Na2 Pt1 Se2 [#36], As_Se, 4a site at (0, 0.22, 0.5) by DD-RSH-CAM -> (0/−) thermodynamic transition level above the valence band edge 1.35 eV, (0/−) thermodynamic transition level below the conduction band edge 1.03 eV
O2 Sb2 Se3 Sr2 [#12], F_O by HSE06 (remark: further charges may be stable; By its imaginary polar vibration the perfect crystal would distort at 0 K, and these numbers are for the undistorted form) -> (+/−) thermodynamic transition level above the valence band edge 0.77 eV, (+/−) thermodynamic transition level below the conduction band edge 0.39 eV
DyPtSb [F-43m], Sb vacancy by DD-RSH-CAM (remark: 4f levels left out) -> (+/0) thermodynamic transition level above the valence band edge 0.14 eV, (+/0) thermodynamic transition level below the conduction band edge 0.54 eV
Ag3 As2 K3 [#166], H_i by DD-RSH-CAM -> (+/−) thermodynamic transition level above the valence band edge 1.57 eV, (+/−) thermodynamic transition level below the conduction band edge 0.47 eV